LaO$_6$SbTi in P312, no. 149 by r2SCAN+rVV10 => CBM effective mass 1.15 mₑ
AsClO$_3$Pb in P$\bar{3}$, no. 147 by r²SCAN => CBM effective mass 0.54 mₑ
ClF$_3$InK in Cmcm, no. 63 by r2SCAN+rVV10 => CBM effective mass 0.63 mₑ
Hg2CdF6 in I4/mmm by r2SCAN+rVV10 => CBM effective mass 0.36 mₑ
lithium hexafluorotitanate (Li$_2$TiF$_6$) in P$\bar{3}$1m, no. 162 by r2SCAN+rVV10 => CBM effective mass 22.89 mₑ
B$_2$O$_6$PbSn in R$\bar{3}$, no. 148 by r2SCAN+rVV10 => CBM effective mass 0.54 mₑ
BiCl$_2$I in P2$_1$/m, no. 11 by r²SCAN => CBM effective mass 0.39 mₑ
Br$_6$Ca$_2$Hg in R$\bar{3}$, no. 148 by r²SCAN => CBM effective mass 1.10 mₑ
CaMgO$_6$Sn$_2$ in R3, no. 146 by r2SCAN+rVV10 => CBM effective mass 0.35 mₑ
GaMg$_2$O$_6$Sb in R3, no. 146 by r2SCAN+rVV10 => CBM effective mass 0.37 mₑ
Pb3(AsO4)Br3 in R3m by r²SCAN => CBM effective mass 1.35 mₑ
BiBrI$_2$O$_6$ in C2, no. 5 by r²SCAN => CBM effective mass 0.99 mₑ
CaF$_6$Hg$_2$ in I4/mmm, no. 139 by r2SCAN+rVV10 => CBM effective mass 0.45 mₑ
LiGaSnO4 in P4122 by r2SCAN+rVV10 => CBM effective mass 0.35 mₑ
Al$_2$B$_2$CaO$_7$ in R32, no. 155 by r2SCAN+rVV10 => CBM effective mass 0.55 mₑ
tellurium chloropentafluoride (TeClF$_5$) in P1, no. 1 by r2SCAN+rVV10 => CBM effective mass 1.16 mₑ
B$_2$CdO$_6$Pb in R$\bar{3}$, no. 148 by r²SCAN => CBM effective mass 0.54 mₑ
AsClF4 in #44 by r2SCAN+rVV10 => CBM effective mass 1.08 mₑ
dolomite-type barium titanium borate by r2SCAN+rVV10 => CBM effective mass 2.50 mₑ
gamma-SnF2 in P41212 by r²SCAN => CBM effective mass 0.67 mₑ
AsCdO$_6$Ta in P312, no. 149 by r2SCAN+rVV10 => CBM effective mass 0.43 mₑ
matlockite-type bismuth(III) oxyiodide by r²SCAN => CBM effective mass 0.32 mₑ
B$_2$MgO$_6$Pb in R$\bar{3}$, no. 148 by r2SCAN+rVV10 => CBM effective mass 0.95 mₑ
Pb2Cd(PO4)2 in C2/c by r2SCAN+rVV10 => CBM effective mass 1.79 mₑ
cadmium dichloride (CdCl$_2$) in Pnnm, no. 58 by r2SCAN+D4 => CBM effective mass 0.36 mₑ
CaBiO2Cl in P21/m by r2SCAN+rVV10 => CBM effective mass 0.88 mₑ
BeF$_5$In in C2/c, no. 15 by r2SCAN+rVV10 => CBM effective mass 0.70 mₑ
BeO$_2$Zn in Pna2$_1$, no. 33 by r2SCAN+rVV10 => CBM effective mass 0.40 mₑ
PbCu2SiS4 in P3121 by r2SCAN+rVV10 => CBM effective mass 0.94 mₑ
Cl$_6$TeTl$_2$ in Fm$\bar{3}$m, no. 225 by r2SCAN+rVV10 => CBM effective mass 0.54 mₑ
Cs2TiO3 in Cmcm by r2SCAN+rVV10 => CBM effective mass 1.38 mₑ
double perovskite lead scandium antimonate by r2SCAN+rVV10 => CBM effective mass 0.32 mₑ